DFT results

## bilayer of a-HfO<sub>2</sub> on top of a-Al<sub>2</sub>O<sub>3</sub>, Al atom (bonded to 5 O at 1.74 to 2.03 Å; 3.1 Å from the defect's centre; 0.9 Å into the amorphous Al2O3 from the interface) at an O vacancy with added H (charge +1; 0.5 Å into the amorphous HfO2 from the interface) in a stack
HSE06 ΔSCF results
remark: atoms' shifts narrowly missed their lab check; one small model of the interface; includes a wider rearrangement of the stack; atoms move off their sites; the frozen core made Al's shifts 12% off in test molecules
Al 2p CLS vs. mean BE inside defect-free a-Al<sub>2</sub>O<sub>3</sub>: -0.23 eV

## 2H-AlN, (Ga<sub>Al</sub> + Zr<sub>Al</sub>) complex, charge 0, spin 1/2, about Cs symmetry, nucleus: Al with 4 N at 1.85 to 1.90 Å, 3.21 Å from the atom with the most spin, mean of 2 alike
DD-PBE0 on HSE06 geometries results
remark: the sign means little, as η is near 1
²⁷Al quadrupolar coupling constant: 2.28 MHz

## bare α-quartz SiO<sub>2</sub>(0001) reconstructed into surface Si–O–Si bridges, etch step (*O)SiF3 + HCl(g) → *OH + SiClF3(g) (HCl breaking the last Si-O back bond; once the site has reacted with 3 HF), 1.44 nm² cell
RPBE//r2SCAN+rVV10 results
remark: not checked against measurements
pre-reaction adsorption energy (negative = favorable): 0.05 eV
relative energy of the separated products (separated reactants = 0): -0.08 eV
ΔE<sub>r</sub> for the most favorable site identified (isolated reactants → isolated products): -0.11 eV
E(adsorbed products) − E(separated reactants): 0.05 eV
desorption energy of the gas-phase product: -0.13 eV

## reaction Ir(hfac)(CO)2(g) + 1/2 BH3(g) → Ir(s) + 1/2 BH2OC(CF3)(CHC(CF3)(O))(g) + 1/2 Hhfac(g) + 2 CO(g), Hhfac: hexafluoroacetylacetone (enol), hfac: hexafluoroacetylacetonate
ωB97M-V with measured sublimation enthalpies results
remark: this method missed its lab check
reaction enthalpy at 298 K: -0.31 eV